Calculations on Rb2BaZn2S4 (C2/m, #12) with r²SCAN+rVV10 yield a hole eff. mass (b direction) of 0.49 mₑ, an effective hole mass along the ab-plane normal of 7.6 mₑ and a hole effective mass along [100] of 15 mₑ.

Calculations on Ca3MgIn (Cmcm) with DFT-r2SCAN (remark: metallic, and in good metals electrons carry most of the heat) yield a ratio of bulk modulus to shear modulus of 1.48, a speed of sound (longitudinal) of 4.40 km/s, a shear wave velocity of 2.62 km/s, a mean sound velocity vm of 2.90 km/s, a Debye temperature of 273 K and a minimum lattice contribution to the thermal conductivity of 0.53 W m-1 K-1.

With DFT-r2SCAN, we obtain for neptunium sesquisulfide (Pnma, #62) an avg. Bader charge (Np) of 1.86 e and an avg. Bader charge (S) of -1.24 e.

Calculations on La5Ru2Sn (I4/mcm, #140) with DFT-r2SCAN yield a L* (CIELAB colour) of 81, a CIE a* of -1, a yellowness (b*) of 1 and a chroma C* of 2.

With DFT-r2SCAN, we obtain for CsCdHfF7 (Cmcm) an electron effective mass mn* (density of states) of 0.58 mₑ, a conduction-band effective DOS at 300 K of 1.1e+19 cm^-3, an energy distance from the lowest conduction band to the next of 0.83 eV, an effective mass (holes) of 10 mₑ, a hole DOS mass mdh of 19 mₑ and a valence-band effective DOS at 300 K of 2.1e+21 cm^-3.

With r²SCAN+rVV10, we obtain for FeVSe2 (P-4m2, #115) an interband imaginary permittivity ε″ at 0.5 eV of 7.8, an interband imaginary permittivity ε″ at 0.75 eV of 5.5, an interband imaginary permittivity ε″ at 1 eV of 7.0, an interband imaginary permittivity ε″ at 1.25 eV of 6.5, an interband imaginary permittivity ε″ at 1.5 eV of 8.0 and an interband imaginary permittivity ε″ at 2 eV of 5.1.

Calculations on LiPa5Se8 (I-4, #82) with DFT-r2SCAN yield a formation energy from the elements of -1.51 eV atom⁻¹.

With DFT-r2SCAN, we obtain for NiCuP (P4/nmm, #129) a nearest-neighbour Cu–P distance of 2.26 Å and a nearest-neighbour Ni–P distance of 2.28 Å.

With DFT-r2SCAN, we obtain for Sc2Os5B4 (Pbam, #55) a 3d orbital population per Sc atom (occupied states) of 1.9, a centre of gravity of the occupied Sc 3d states with respect to the Fermi energy of -3.37 eV, a 5d orbital population per Os atom (occupied states) of 6.9, a centre of gravity of the occupied Os 5d states with respect to the Fermi energy of -3.94 eV, a 2p orbital population per B atom (occupied states) of 2.6 and a centre of gravity of the occupied B 2p states with respect to the Fermi energy of -5.57 eV.

Calculations on FeNi12Si3 (P4/mmm) with DFT-r2SCAN yield a shear modulus μ of 114 GPa, a modulus of elasticity in tension of 295 GPa, a Poisson's ratio (μ) of 0.29, a calculated density of 8.33 g/cm³, a modulus of hydrostatic compression of 232 GPa and an AU of 0.46.

Calculations on YPt2 (Fd-3m, #227) with DFT-r2SCAN yield an Y-site Vzz of 0.00 ×10²¹ V/m².

Calculations on Ce3WO6Cl3 (P63/m, #176) with r²SCAN+U yield a magnetization M of 0.23 μB per atom.

With r²SCAN + spin-orbit coupling, we obtain for CaAgScCl6 (P-31c, #163) a spin splitting ΔEVB of 0.00 meV, a linear spin-splitting coefficient for holes of 0.00 eV Å, a conduction-band spin splitting of 0.00 meV and a spin-splitting coefficient α for conduction electrons of 0.00 eV Å.

With DFT-r2SCAN, we obtain for CaAg6Sn2 (P4/mmm, #123) an interband imaginary permittivity ε″ at 0.5 eV of 33, an interband imaginary permittivity ε″ at 0.75 eV of 33, an interband imaginary permittivity ε″ at 1 eV of 34, an interband imaginary permittivity ε″ at 1.25 eV of 26, an interband imaginary permittivity ε″ at 1.5 eV of 17 and an interband imaginary permittivity ε″ at 2 eV of 14.

Calculations on Ti4Cr2Al3C3 (C2/c) with DFT-r2SCAN yield a DOS at EF of 0.39 per eV per atom.

Calculations on NaPu2F7 (R-3m, #166) with r²SCAN shifted to the HSE06 gap yield a zero-frequency electronic refractive index of 1.53, a high-frequency dielectric constant of 2.34, a 589 nm refractive index of 1.54, a birefringence in the long-wavelength limit of 0.041, a refractive-index anisotropy at 589 nm of 0.043 and an Abbe no. of 68.

With r²SCAN+rVV10, we obtain for SrFeC (P4/nmm, #129) a DOS at EF of 0.25 per eV per atom.

Calculations on Mg3Pd2Zn4 (C2/m, #12) with DFT-r2SCAN yield a palladium 4d density of states at the Fermi energy per eV per palladium atom of 0.11 and a zinc 3d density of states at the Fermi energy per eV per zinc atom of 0.005.

With r²SCAN+rVV10 shifted to the HSE06 gap, we obtain for AcTaS4 (I41/amd, #141) a zero-frequency electronic refractive index of 2.34, a high-frequency dielectric constant of 5.49, a 589 nm refractive index of 2.50, a birefringence in the long-wavelength limit of 0.161, a refractive-index anisotropy at 589 nm of 0.193 and a photon energy at which the direct absorption coefficient reaches 1 μm⁻¹ of 3.14 eV.

With DFT-r2SCAN, we obtain for Zr6Pt7Ga16 (Fm-3m, #225) a L* (CIELAB colour) of 76, a CIE a* of 3, a yellowness (b*) of -2 and a chroma C* of 4.

Calculations on La3HfSb5 (P63/mcm) with r²SCAN+rVV10 yield a La-site Vzz of 2.67 ×10²¹ V/m², an asymmetry parameter of the electric field gradient at La of 0.30, an absolute value of eQV_zz/h at the lanthanum nucleus of 13.3 MHz, a position of the highest-frequency peak in the lanthanum NQR spectrum of 2.82 MHz, a Hf-site Vzz of -16.2 ×10²¹ V/m² and an asymmetry parameter of the electric field gradient at Hf of 0.00.

With DFT-r2SCAN, we obtain for Ag5SeF4 (I4/m) a hyperbolic window width of 0.22 eV and a mean imaginary part of the interband dielectric function from 800 to 2500 nm of 4.1.

With r²SCAN + spin-orbit coupling, we obtain for KHSO5·H2O (C2/c, #15) a spin splitting ΔEVB of 0.00 meV, a linear spin-splitting coefficient for holes of 0.00 eV Å, a conduction-band spin splitting of 0.00 meV and a spin-splitting coefficient α for conduction electrons of 0.00 eV Å.

With DFT-HSE06, we obtain for Ti4V2O9 (Cc, #9) a calculated VBM–CBM gap of 1.53 eV.